Relaxed structures from a DFT study of interstitial Ar in YAl3N4 (Cm)

They can include metastable forms and reference structures, such as a clean host or a free molecule. Learned potentials proposed many of the starting structures, and made any amorphous part.

A periodic cell (Al27ArN36Y9), relaxed in r2SCAN with forces of up to 0.24 eV/Å left:
73
Lattice="0 -9.8123 0 9.1326 0 5.0285 -8.6343 -4.9061 5.0669" pbc="T T T"
N -0.433 -8.172 1.13
N -0.077 -4.822 1.356
N -0.072 -1.713 1.362
Al 1.389 -8.176 1.876
Al 1.679 -4.916 2.015
Al 1.683 -1.613 2.019
Al -1.447 -11.456 2.527
Al -1.448 -4.887 2.524
Al -1.493 -8.171 2.631
N -1.309 -9.832 3.545
N -1.308 -6.51 3.544
N 4.877 -4.898 3.511
N -1.289 -3.266 3.518
N 4.882 -1.64 3.514
N 1.168 -8.171 3.768
N 5.228 -8.176 3.935
N 1.25 -4.92 3.897
N 1.253 -1.608 3.9
N -4.736 -13.078 3.955
N -4.73 -9.846 3.976
N -4.73 -6.502 3.975
Al -5.703 -11.444 4.382
Al 0.348 -9.801 4.437
Al 0.349 -6.542 4.437
Al -5.7 -4.901 4.381
Al 0.38 -3.266 4.412
Al -5.555 -8.174 4.478
Al 6.427 -4.787 4.661
Al 6.43 -1.751 4.666
Y 3.238 -8.17 4.819
Y 3.216 -4.926 4.949
Y -8.541 -11.337 5.032
Y -8.568 -8.174 5.04
Al 6.738 -8.173 5.017
Y -8.532 -5.013 5.037
Y 3.219 -1.609 4.951
Y -2.746 -13.084 5.117
Y -2.821 -6.48 5.148
Y -2.821 -9.869 5.151
N -6.511 -11.417 6.14
N -6.503 -4.926 6.139
N 3.359 -9.742 6.257
N 3.36 -6.602 6.255
N 3.388 -3.267 6.267
N 0.168 -9.739 6.438
N -2.559 -8.175 6.403
N 0.168 -6.606 6.437
N 0.219 -3.268 6.4
N -2.315 -11.484 6.463
N -5.876 -8.171 6.537
N -2.315 -4.87 6.465
N 5.965 -11.45 6.581
N 5.965 -4.893 6.579
N 5.954 -8.17 6.793
Ar -4.742 -13.071 6.893
Al -0.563 -11.422 7.066
Al -0.836 -8.173 7.115
Al -0.563 -4.926 7.071
Al 4.982 -9.793 7.166
Al 4.982 -6.548 7.165
Al 5 -3.267 7.154
Al 1.899 -3.266 7.344
Al 1.897 -9.748 7.375
Al 1.898 -6.598 7.373
Al -3.987 -8.173 7.573
Al -3.007 -14.685 8.132
Al -3.012 -11.477 8.129
N 1.891 -11.427 8.241
N 1.894 -4.917 8.238
N 2.025 -8.172 8.419
N -1.347 -8.174 9.034
N -1.373 -11.331 9.053
N -1.368 -5.018 9.06

A periodic cell (Al27ArN36Y9, charge +2), relaxed in r2SCAN with forces of up to 0.22 eV/Å left:
73
Lattice="0 -9.8123 0 9.1326 0 5.0285 -8.6343 -4.9061 5.0669" pbc="T T T"
N -0.449 -8.043 1.079
N 0.052 -4.659 1.328
N 0.213 -1.318 1.435
N 1.428 -10.095 1.526
Al 1.238 -8.124 2.004
Al 1.759 -4.966 2.031
Al 1.826 -1.894 2.285
Al -1.363 -11.307 2.537
Al -1.365 -4.825 2.483
Al -1.509 -8.112 2.568
N -1.23 -3.163 3.45
N -1.256 -9.734 3.536
N -1.264 -6.454 3.489
N 4.893 -4.874 3.503
N 4.892 -1.628 3.469
N 5.131 -8.173 3.731
Al -5.482 -4.894 3.817
N 1.172 -8.142 3.864
N -4.665 -6.53 3.907
N 1.263 -4.918 3.906
N -4.648 -3.244 3.863
N -4.703 -9.851 3.973
N 1.295 -1.681 4.054
Al -5.659 -11.476 4.408
Al 0.383 -9.79 4.483
Al -5.525 -8.192 4.453
Al 0.364 -6.526 4.458
Al 0.388 -3.288 4.471
Al 6.451 -4.772 4.608
Al 6.441 -1.72 4.598
Y 3.242 -8.162 4.811
Al 6.669 -8.121 4.885
Y 3.235 -4.906 4.944
Y 3.298 -11.394 5
Y -8.54 -11.201 5.011
Y -2.721 -13.092 5.076
Y -2.786 -9.853 5.126
Y -8.527 -7.934 5.091
Y -2.757 -6.514 5.108
N -6.434 -11.541 6.216
N 3.368 -9.718 6.289
N 3.396 -6.585 6.253
N 3.461 -3.259 6.281
N -2.354 -11.496 6.404
N -2.509 -8.18 6.403
N 0.19 -6.609 6.446
N -2.27 -4.895 6.389
N 0.216 -3.276 6.431
N 0.173 -9.769 6.472
N 6.042 -4.879 6.536
N 6.076 -1.587 6.522
Ar -4.959 -14.005 6.594
N -5.789 -8.217 6.569
N 5.961 -8.173 6.687
Al -0.563 -4.939 7.01
Al -0.617 -11.434 7.067
Al -0.797 -8.185 7.126
Al 5.06 -6.565 7.073
Al 5.129 -3.208 7.071
Al 5.005 -9.773 7.151
Al 1.906 -6.639 7.335
Al 1.919 -3.214 7.295
Al 1.902 -9.769 7.401
Al -3.929 -8.18 7.564
Al -3.085 -11.452 8.042
Al -3.004 -4.874 8.038
N 1.97 -4.911 8.163
N 1.934 -11.452 8.284
N 2.007 -8.182 8.462
N -1.397 -11.343 8.997
N -1.284 -8.149 9.047
N -1.374 -4.982 9.011
Y 0.613 -4.767 9.877

A periodic cell (Al27ArN36Y9, charge +4), relaxed in r2SCAN with forces of up to 0.25 eV/Å left:
73
Lattice="0 -9.8123 0 9.1326 0 5.0285 -8.6343 -4.9061 5.0669" pbc="T T T"
Y -0.019 -9.838 0.083
Y -0.115 -6.566 0.089
Y -0.134 -3.206 0.088
N 0.117 -4.908 1.385
N 0.136 -8.195 1.468
N 0.21 -1.615 1.483
N 2.794 -0.044 1.589
Al -3.482 -9.76 2.069
Al 1.898 -1.655 2.202
Al 1.579 -4.474 2.326
Al 1.582 -8.679 2.402
Al -1.363 -4.898 2.542
Al 4.557 -9.828 2.551
Al -1.338 -8.096 2.59
Al -1.293 -1.655 2.56
Al 5.327 -6.545 2.978
N -4.899 -9.53 3.354
N -1.501 -9.799 3.519
N -1.209 -6.492 3.531
N -1.167 -3.276 3.489
N 4.706 -8.218 3.622
N 4.708 -4.9 3.584
N 4.596 -1.687 3.561
N -4.242 -12.091 4.009
N -4.707 -6.566 3.978
N 7.063 -6.537 3.957
N -4.32 -3.816 3.957
N 7.215 -0.024 4.016
N 1.272 -11.402 4.108
N 1.314 -4.844 4.109
N 1.229 -8.256 4.158
Al -5.695 -8.038 4.416
Al -5.576 -4.99 4.537
Al 6.298 -1.649 4.455
Al 0.196 -9.826 4.635
Al 6.35 -8.264 4.586
Al 0.369 -6.504 4.587
Al 6.321 -4.799 4.587
Al 0.373 -3.23 4.599
Y -3.248 -10.009 5.045
Y -2.787 -6.552 5.099
Y -2.585 -13.107 5.203
Y 3.204 -11.178 5.207
Y 3.214 -8.14 5.247
Y 3.263 -4.663 5.21
N -2.699 -8.3 6.331
N 3.316 -6.424 6.416
N 6.185 -1.635 6.418
Ar -5.743 -11.5 6.458
N -2.474 -11.37 6.464
N 6.122 -8.061 6.503
N 0.033 -6.533 6.542
N -2.622 -4.986 6.544
N 6.062 -4.87 6.507
N 0.023 -3.292 6.54
N 0.054 -9.756 6.552
N -5.836 -8.2 6.562
N 3.39 -2.934 6.694
N 3.511 -9.755 6.992
Al -1.005 -8.183 7.11
Al -0.784 -11.405 7.165
Al 5.054 -6.456 7.178
Al -0.922 -4.953 7.216
Al 5.274 -3.246 7.247
Al 1.678 -13.088 7.531
Al 1.755 -6.454 7.507
Al 1.578 -9.657 7.621
Al -4.044 -8.212 7.585
Al 3.511 -11.355 8.173
N 1.687 -11.372 8.411
N 1.813 -8.055 8.531
N 1.932 -4.85 8.526
N -1.477 -8.159 8.975

A periodic cell (Al27ArN36Y9, charge -2), relaxed in r2SCAN with forces of up to 0.15 eV/Å left:
73
Lattice="0 -9.8123 0 9.1326 0 5.0285 -8.6343 -4.9061 5.0669" pbc="T T T"
N 0.167 -8.177 1.376
N 0.266 -4.889 1.419
N -0.17 -1.749 1.386
Ar 3.153 -9.385 1.909
Al 1.591 -1.994 2.078
Al -1.382 -8.172 2.501
Al 1.464 -7.565 2.485
Al -1.295 -4.846 2.518
Al 1.805 -4.85 2.458
N 2.873 -3.317 2.53
Al -1.512 -11.435 2.577
Al 4.789 -6.468 2.716
Al 4.767 -3.242 2.679
N 2.864 -6.428 2.77
N -1.404 -9.768 3.524
N -1.261 -6.524 3.462
N 5.106 -8.134 3.585
N -4.411 -6.502 3.575
N 5.055 -4.847 3.597
N -1.411 -3.245 3.582
N 5.074 -1.599 3.59
N -4.725 -9.618 3.707
N -4.751 -3.445 3.744
N 1.073 -11.36 3.927
Al -5.627 -5.154 3.927
Al -5.566 -7.888 3.988
Al -5.538 -11.415 4.152
N 1.047 -8.14 4.158
N 0.998 -4.829 4.207
Al 0.213 -9.785 4.531
Al 6.626 -8.038 4.617
Al 0.231 -6.475 4.63
Al 6.587 -4.856 4.553
Al 0.215 -3.176 4.575
Al 6.578 -1.723 4.702
Y 3.184 -1.646 4.725
Y 3.243 -8.086 4.769
Y 3.201 -4.869 4.797
Y -8.328 -11.419 5.033
Y -8.342 -8.17 4.984
Y -2.985 -13.046 5.14
Y -2.984 -9.785 5.093
Y -2.78 -6.476 5.068
Y -8.366 -5.013 5.102
N -6.408 -6.485 5.304
N 3.368 -9.789 6.077
N 3.425 -6.509 6.187
N 3.395 -3.21 6.159
N -2.593 -8.133 6.406
N 6.147 -8.148 6.443
N 6.188 -4.852 6.439
N -2.341 -4.847 6.401
N 0.107 -12.952 6.503
N -2.558 -11.402 6.452
N 0.038 -9.782 6.477
N 0.028 -6.55 6.502
N 5.993 -11.43 6.557
Al 5.025 -9.747 6.946
Al 5.204 -6.488 6.852
Al 5.056 -3.298 6.992
Al -0.826 -11.383 7.147
Al -0.856 -8.171 7.14
Al -0.578 -4.829 7.102
Al 1.879 -9.784 7.204
Al 1.817 -6.544 7.184
Al 1.898 -3.187 7.254
N 1.955 -8.151 8.109
Al -2.965 -4.882 8.079
N 1.83 -4.879 8.102
N 1.99 -11.38 8.175
N -1.179 -8.155 9.049
N -1.27 -4.877 9.039
N -1.157 -11.373 9.06

A periodic cell (Al27ArN36Y9, charge -1, atomic moments summing to 0.5 μB), relaxed in r2SCAN with forces of up to 0.15 eV/Å left:
73
Lattice="0 -9.8123 0 9.1326 0 5.0285 -8.6343 -4.9061 5.0669" pbc="T T T"
N 0.179 -8.173 1.365
N 0.274 -4.892 1.398
N -0.156 -1.744 1.392
Ar 3.153 -9.37 1.897
Al 1.603 -1.981 2.079
Al -1.377 -8.169 2.489
Al 1.427 -7.566 2.512
Al -1.283 -4.853 2.505
Al 1.796 -4.835 2.453
N 2.87 -3.315 2.525
Al -1.497 -11.435 2.576
N 2.846 -6.429 2.597
Al 4.771 -6.474 2.701
Al 4.759 -3.24 2.678
N -1.377 -9.761 3.509
N -1.241 -6.528 3.457
N 5.095 -8.13 3.578
N -4.414 -6.495 3.58
N 5.043 -4.859 3.585
N -1.382 -3.254 3.565
N 5.062 -1.6 3.601
N -4.722 -9.66 3.764
N -4.753 -3.386 3.798
N 1.088 -11.357 3.935
Al -5.531 -11.411 4.001
Al -5.572 -7.877 4.023
Al -5.632 -5.151 3.956
N 1.066 -8.131 4.185
N 1.016 -4.841 4.205
Al 0.229 -9.783 4.531
Al 6.611 -8.043 4.619
Al 6.572 -4.854 4.554
Al 0.235 -3.18 4.567
Al 0.235 -6.472 4.651
Y 3.188 -1.651 4.746
Al 6.568 -1.72 4.708
Y 3.253 -8.108 4.787
Y 3.207 -4.865 4.799
Y -8.349 -11.421 5.016
Y -8.355 -8.157 4.985
Y -2.921 -13.067 5.132
Y -2.919 -9.767 5.092
Y -2.77 -6.479 5.064
Y -8.377 -5.02 5.101
N -6.398 -6.481 5.311
N 3.375 -9.792 6.109
N 3.423 -6.511 6.179
N 3.398 -3.226 6.183
N -2.589 -11.408 6.43
N -2.592 -8.122 6.414
N -2.343 -4.863 6.408
N 0.088 -12.958 6.497
N 0.018 -9.782 6.478
N 6.136 -8.151 6.453
N 0.035 -6.547 6.519
N 6.178 -4.849 6.45
N 5.993 -11.429 6.574
Al 5.196 -6.487 6.856
Al 5.038 -9.747 6.963
Al 5.067 -3.296 7.003
Al -0.847 -11.387 7.143
Al -0.589 -4.837 7.115
Al 1.853 -9.772 7.201
Al -0.861 -8.159 7.153
Al 1.827 -6.545 7.193
Al 1.873 -3.206 7.244
N 1.966 -8.156 8.121
Al -2.979 -4.887 8.081
N 1.841 -4.875 8.115
N 1.969 -11.386 8.165
N -1.281 -4.875 9.046
N -1.17 -11.376 9.063
N -1.194 -8.155 9.056

A periodic cell (Al27ArN36Y9, charge +1, atomic moments summing to 0.8 μB), relaxed in r2SCAN with forces of up to 0.35 eV/Å left:
73
Lattice="0 -9.8123 0 9.1326 0 5.0285 -8.6343 -4.9061 5.0669" pbc="T T T"
N -0.116 -8.274 1.273
N -0.118 -4.818 1.271
N 0.148 -1.641 1.427
Al 1.567 -8.3 2.01
Al 1.566 -4.788 2.009
Al 1.853 -1.638 2.145
Al -1.431 -8.203 2.531
Al -1.432 -4.886 2.53
Al -1.362 -1.639 2.499
Ar 3.357 -6.553 2.663
N -1.28 -9.829 3.519
N -1.24 -6.544 3.461
N -1.28 -3.261 3.518
N 4.719 -1.64 3.459
N 4.982 -8.267 3.619
N 4.979 -4.827 3.615
N 1.231 -8.184 3.888
N 1.232 -4.903 3.887
N -4.693 -13.045 3.972
N 1.273 -11.449 3.999
N -4.693 -9.851 3.97
N -4.657 -6.542 3.979
N 7.186 -6.545 4.039
Al -5.679 -11.448 4.244
Al 0.362 -9.808 4.476
Al -5.528 -8.188 4.472
Al 0.364 -6.544 4.463
Al -5.528 -4.898 4.473
Al 0.361 -3.279 4.475
Al 6.34 -1.638 4.493
Al 6.466 -8.347 4.726
Al 6.463 -4.744 4.723
Y 3.234 -8.203 4.965
Y 9.112 -6.546 5.028
Y 3.233 -4.887 4.965
Y -2.769 -13.044 5.13
Y 3.209 -11.451 5.074
Y -2.772 -9.86 5.129
Y -2.726 -6.546 5.075
N -6.565 -11.446 5.974
N 3.355 -6.545 6.295
N 3.369 -9.782 6.366
N -2.555 -8.19 6.411
N -2.554 -4.903 6.412
N 3.37 -3.309 6.368
N -2.323 -11.453 6.472
N 0.154 -9.748 6.478
N 0.113 -6.544 6.491
N 0.155 -3.342 6.476
N 6.011 -1.637 6.519
N -5.849 -14.675 6.553
N -5.85 -8.225 6.552
N 5.993 -8.194 6.618
N 5.992 -4.892 6.617
Al -0.563 -11.451 7.079
Al -0.843 -8.163 7.14
Al 5.018 -6.543 7.144
Al -0.843 -4.926 7.14
Al 5.041 -9.818 7.154
Al 5.041 -3.269 7.154
Al 1.865 -9.75 7.425
Al 1.896 -6.544 7.437
Al 1.865 -3.337 7.426
Al -3.966 -8.192 7.586
Al -3.966 -4.899 7.587
Al -3.01 -11.453 8.118
N 1.814 -11.449 8.277
N 2.029 -8.162 8.442
N 2.03 -4.925 8.442
N -1.347 -8.106 9.036
N -1.345 -4.983 9.037
Y 0.55 -8.087 10.058
Y 0.551 -5.006 10.059

A periodic cell (Al27ArN36Y9, charge +3, atomic moments summing to 0.7 μB), relaxed in r2SCAN with forces of up to 0.48 eV/Å left:
73
Lattice="0 -9.8123 0 9.1326 0 5.0285 -8.6343 -4.9061 5.0669" pbc="T T T"
Y -0.057 -9.812 0.064
Y -0.049 -6.521 0.052
Y -0.048 -3.216 0.057
N 0.102 -8.152 1.421
N 0.114 -4.896 1.406
N 0.162 -1.601 1.439
N 2.768 -3.256 1.578
N 2.764 -0.037 1.579
Al 1.841 -1.643 2.19
Al 1.545 -8.641 2.354
Al 1.571 -4.463 2.352
Al -1.341 -11.403 2.535
Al 4.587 -9.803 2.544
Al -1.37 -4.89 2.55
Al 4.572 -3.273 2.526
Al -1.373 -8.117 2.572
Al 5.349 -6.511 3.007
N -1.297 -9.773 3.526
N -1.235 -6.495 3.534
N -1.191 -3.245 3.473
N 4.663 -1.635 3.516
N 4.748 -8.186 3.583
N 4.727 -4.86 3.614
N -4.691 -9.668 3.833
N -4.277 -12.279 3.943
N 7.2 -9.801 4.015
N -4.73 -6.604 4
N 7.087 -6.502 4.013
N 7.185 -3.216 3.987
N 1.231 -11.407 4.061
N 1.216 -8.203 4.103
N 1.28 -4.845 4.123
N -4.411 -3.837 4.122
Al -5.601 -8.185 4.425
Al 6.294 -1.599 4.496
Al 0.267 -9.808 4.618
Al 6.342 -8.239 4.622
Al 0.347 -6.51 4.586
Al -5.65 -5.092 4.562
Al 6.333 -4.769 4.63
Al 0.351 -3.219 4.587
Y 3.171 -11.43 5.098
Y -2.911 -9.907 5.085
Y 3.193 -8.173 5.126
Y -2.813 -6.526 5.107
Y -2.559 -13.083 5.223
Y 3.235 -4.774 5.221
Ar -5.689 -11.469 6.365
N -2.665 -8.215 6.409
N 3.31 -6.498 6.416
N -2.449 -11.41 6.515
N 6.073 -11.357 6.485
N 3.336 -9.867 6.543
N 0.023 -9.733 6.542
N 6.052 -8.07 6.545
N -2.594 -4.962 6.525
N 0.048 -3.288 6.545
N 0.051 -6.534 6.562
N 6.032 -4.859 6.567
N 3.408 -3.072 6.699
Al 5.194 -9.644 7.107
Al 5.241 -3.207 7.146
Al -0.748 -11.398 7.187
Al -0.976 -8.144 7.164
Al 5.011 -6.493 7.198
Al -0.904 -4.942 7.219
Al 1.658 -9.66 7.469
Al 1.787 -6.517 7.516
Al 1.729 -3.292 7.543
Al 3.543 -11.194 8.18
N 1.715 -11.372 8.356
N 1.884 -8.126 8.508
N 1.91 -4.899 8.529

A periodic cell (Al27ArN36Y9, charge +2), relaxed in r2SCAN with forces of up to 0.17 eV/Å left:
73
Lattice="0 -9.8123 0 9.1326 0 5.0285 -8.6343 -4.9061 5.0669" pbc="T T T"
N 0.311 -4.897 1.375
N 0.327 -1.628 1.381
N 0.268 -8.169 1.484
Al -3.072 -3.231 1.984
Al -1.249 -8.174 2.536
Al 1.772 -4.885 2.476
Al 1.779 -1.625 2.493
Al -1.1 -11.336 2.555
Al -1.111 -4.98 2.551
N 2.793 -3.266 2.586
N 2.768 -9.823 2.737
Al 1.722 -8.162 2.65
N 2.765 -6.515 2.678
Al 4.673 -3.293 2.739
Al 4.652 -9.822 2.787
Al 4.65 -6.566 2.758
Al -5.423 -8.034 3.212
N -1.562 -3.255 3.368
N -1.34 -9.763 3.522
N -1.366 -6.566 3.502
N -4.547 -9.686 3.586
N -4.52 -6.402 3.6
N 4.961 -8.181 3.67
N 4.98 -4.925 3.655
N 4.982 -1.656 3.66
N 0.897 -11.477 4.208
N 0.891 -4.876 4.2
N 1.033 -8.165 4.402
Al 6.566 -8.165 4.502
Al 6.593 -4.918 4.502
Al 6.595 -1.614 4.501
Al 0.085 -3.267 4.628
Al 0.171 -9.801 4.661
Al 0.151 -6.547 4.655
Y 3.141 -4.994 4.809
Y 3.148 -1.776 4.824
Y 3.23 -8.274 4.979
Y -3.11 -13.12 5.051
Y -8.382 -11.463 5.095
Y -2.919 -9.825 5.104
Y -8.314 -8.169 5.054
Y -2.915 -6.556 5.128
Y -8.407 -4.885 5.094
Ar -5.755 -13.196 5.329
N -2.77 -11.546 6.4
N 3.443 -10.032 6.357
N 6.262 -8.157 6.423
N 3.416 -6.527 6.407
N 6.394 -4.949 6.41
N -2.767 -4.847 6.424
N 6.421 -1.522 6.41
N -0.178 -13.087 6.517
N -0.197 -9.834 6.544
N -2.722 -8.206 6.462
N -0.217 -6.533 6.536
N 3.393 -3.45 6.494
Al 5.473 -9.779 6.892
Al 5.546 -6.519 6.947
Al -1.034 -11.476 7.164
Al 1.546 -9.822 7.234
Al -1.017 -8.187 7.194
Al 1.526 -6.566 7.235
Al -1.031 -4.886 7.171
Al 1.529 -3.292 7.31
Al 3.594 -5.042 7.784
N 4.324 -3.164 7.766
Al 3.62 -11.167 7.943
N 1.888 -8.192 8.1
N 1.834 -11.445 8.156
N 1.804 -4.949 8.162
N -1.214 -4.879 9.048
N -1.198 -11.461 9.051
N -1.174 -8.173 9.091

A periodic cell (Al27ArN36Y9), relaxed in r2SCAN with forces of up to 0.14 eV/Å left:
73
Lattice="0 -9.8123 0 9.1326 0 5.0285 -8.6343 -4.9061 5.0669" pbc="T T T"
N 0.18 -8.423 1.25
N 0.218 -5.188 1.317
N 0.212 -1.866 1.338
Al 2.195 -8.091 1.7
Al 2.156 -4.836 1.815
Al 2.151 -1.572 1.823
Al -1.611 -8.187 2.166
Al -1.602 -4.934 2.215
Al -1.61 -1.635 2.203
Al 0.484 -9.569 2.967
Al 0.478 -6.32 3.023
N -1.341 -9.801 3.098
N -1.338 -6.567 3.127
N -1.357 -3.275 3.106
Al 0.456 -3.019 3.134
N 4.605 -8.161 3.419
N 1.456 -7.902 3.368
N 4.544 -4.898 3.491
N 1.328 -4.647 3.543
N 4.539 -1.605 3.487
N 1.34 -11.171 3.558
N -4.421 -9.784 4.011
N -4.417 -6.539 4.018
N -4.387 -3.264 4.036
N 6.922 -9.808 4.25
N 6.903 -6.551 4.253
N 6.892 -3.263 4.339
Al -5.265 -11.429 4.499
Al -5.295 -8.157 4.531
Al -5.279 -4.896 4.501
Al 6.092 -8.183 4.598
Al 6.069 -4.921 4.639
Al 6.063 -1.617 4.636
Y 3.015 -8.208 4.964
Y 2.934 -4.938 5.05
Y 2.945 -11.473 5.068
Y -2.467 -9.774 5.053
Y -2.46 -6.554 5.075
Y -2.405 -3.258 5.083
Ar 0.137 -8.34 5.487
N -5.575 -11.361 6.394
N -2.457 -11.399 6.443
N 3.169 -9.819 6.404
N -5.626 -8.119 6.448
N 3.176 -6.611 6.388
N -5.611 -4.867 6.408
N -2.468 -4.915 6.45
N 3.222 -3.32 6.407
N 5.762 -11.434 6.538
N -2.516 -8.169 6.524
N 5.759 -8.179 6.504
N 5.776 -4.928 6.543
Al 4.899 -9.801 7.143
Al 4.901 -6.558 7.144
Al 4.934 -3.28 7.159
N 0.043 -13.061 7.505
Al -0.971 -4.884 7.546
Al -3.968 -11.414 7.554
Al -0.979 -11.415 7.555
Al -4.021 -8.159 7.598
Al -3.979 -4.897 7.552
Al 1.933 -13.127 7.73
Al -1.045 -8.152 7.668
N 0.034 -6.524 7.679
Al 1.939 -9.85 7.791
N 0.041 -9.822 7.788
Al 1.932 -6.587 7.76
N 2.268 -11.498 8.66
N 2.241 -8.199 8.699
N 2.251 -4.932 8.658
Y 0.45 -11.682 9.869
Y 0.46 -8.437 9.945
Y 0.458 -5.187 9.894

A periodic cell (Al27ArN36Y9, charge -1, atomic moments summing to 0.5 μB), relaxed in r2SCAN with forces of up to 0.23 eV/Å left:
73
Lattice="0 -9.8123 0 9.1326 0 5.0285 -8.6343 -4.9061 5.0669" pbc="T T T"
N -0.462 -8.176 1.22
N -0.31 -4.899 1.249
N -0.306 -1.639 1.25
Al 1.368 -8.171 1.92
Al 1.526 -4.878 1.912
Al 1.529 -1.652 1.913
Al -1.5 -11.429 2.601
Al -1.502 -4.918 2.6
Al -1.556 -8.174 2.703
Al 5.433 -3.27 3.045
N -1.289 -3.267 3.527
N -1.39 -9.823 3.644
N -1.39 -6.524 3.643
N 5.091 -5.002 3.671
N 5.093 -1.54 3.674
N 1.164 -8.17 3.794
N 1.18 -4.927 3.796
N 1.182 -1.603 3.796
N -4.745 -13.077 3.974
N -4.786 -9.813 3.971
N 5.258 -8.177 3.956
N -4.785 -6.528 3.972
N 7.192 -3.268 3.985
Al -5.706 -11.436 4.371
Al 0.325 -9.811 4.421
Al -5.706 -8.17 4.402
Al 0.324 -6.532 4.421
Al -5.707 -4.905 4.372
Al 0.383 -3.266 4.374
Y 3.265 -8.172 4.835
Y 3.232 -4.857 4.758
Y 3.234 -1.671 4.759
Al 6.595 -4.904 4.858
Al 6.596 -1.631 4.86
Y -8.506 -11.426 5.011
Al 6.769 -8.173 5.047
Y -8.507 -4.924 5.01
Y -2.743 -13.082 5.115
Y -2.92 -9.836 5.259
Y -2.92 -6.516 5.259
N -6.531 -11.404 6.147
N -6.532 -4.933 6.148
N 3.373 -9.812 6.186
N -6.448 -8.172 6.163
N 3.372 -6.529 6.184
N 3.405 -3.265 6.198
N 0.215 -9.788 6.39
N 0.214 -6.556 6.391
N 0.254 -3.267 6.354
N -2.294 -11.491 6.469
N -2.393 -8.175 6.47
N -2.297 -4.86 6.471
N 5.948 -11.43 6.689
N 5.947 -4.91 6.688
N 5.93 -8.169 6.798
Ar -4.752 -13.074 6.917
Al -0.523 -11.443 7.038
Al -0.526 -4.902 7.038
Al -0.633 -8.174 7.057
Al 4.945 -9.806 7.168
Al 4.945 -6.534 7.167
Al 4.971 -3.265 7.151
Al 1.925 -9.796 7.3
Al 1.925 -6.551 7.299
Al 1.945 -3.268 7.283
Al -2.929 -14.65 8.167
Al -2.926 -11.516 8.167
N 1.912 -11.447 8.213
N 1.911 -4.902 8.214
N 1.905 -8.174 8.252
N -1.293 -11.415 9.039
N -1.294 -4.933 9.038
Y 0.567 -8.174 10.042

A periodic cell (Al27ArN36Y9, charge -2), relaxed in r2SCAN with forces of up to 0.15 eV/Å left:
73
Lattice="0 -9.8123 0 9.1326 0 5.0285 -8.6343 -4.9061 5.0669" pbc="T T T"
N 0.273 -8.151 1.407
N 0.262 -4.837 1.398
N 0.215 -1.576 1.478
Al -1.314 -11.398 2.55
Al -1.237 -8.16 2.518
Al 1.769 -8.114 2.498
Al 1.755 -4.857 2.491
Al -1.251 -4.822 2.511
N 2.78 -3.229 2.631
Al 1.701 -1.583 2.63
N 2.791 -9.732 2.721
N 2.806 -6.476 2.724
Al 4.72 -6.479 2.691
Al 4.684 -3.193 2.731
Al 4.693 -9.75 2.754
N -4.402 -6.578 3.38
N -1.305 -6.488 3.425
N -1.367 -9.764 3.535
N -4.572 -3.4 3.513
N -1.371 -3.215 3.533
N -4.56 -9.731 3.554
N 5.05 -8.106 3.612
N 5.053 -4.84 3.585
N 4.998 -1.574 3.653
Al -5.444 -11.457 3.948
N 0.971 -4.838 4.24
N 0.973 -8.122 4.252
N 1.001 -11.393 4.353
Al 6.643 -8.132 4.49
Al 6.637 -4.848 4.484
Al 6.599 -1.584 4.516
Al 0.193 -6.479 4.597
Al 0.17 -9.748 4.673
Al 0.163 -3.22 4.676
Y 3.186 -8.028 4.777
Y 3.188 -4.848 4.753
Y 3.21 -11.323 4.95
Y -2.862 -6.48 4.995
Y -3.029 -13.016 5.087
Y -8.217 -11.403 5.093
Y -3.003 -9.776 5.105
Y -8.31 -8.105 5.088
Y -8.31 -4.867 5.073
Ar -5.753 -6.366 5.496
N 3.422 -3.29 6.217
N 3.439 -9.565 6.29
N 3.399 -6.421 6.311
N 6.296 -8.189 6.378
N -2.701 -8.086 6.419
N -2.708 -4.865 6.426
N 6.272 -4.829 6.371
N 6.211 -1.599 6.414
N -2.596 -11.399 6.456
N -0.134 -6.485 6.51
N -0.06 -13.047 6.581
N -0.068 -9.738 6.581
Al 5.5 -6.519 6.755
Al 5.266 -3.201 6.833
Al 5.304 -9.812 6.864
Al -0.894 -11.398 7.189
Al 1.734 -9.759 7.246
Al -0.965 -8.12 7.162
Al 1.63 -6.486 7.205
Al -0.963 -4.844 7.159
Al 1.76 -3.212 7.227
Al 3.736 -4.987 7.928
Al 3.737 -8.145 7.97
N 1.987 -11.394 8.1
N 1.913 -4.88 8.138
N 1.911 -8.092 8.157
N -1.105 -11.395 9.089
N -1.139 -8.101 9.068
N -1.144 -4.873 9.064
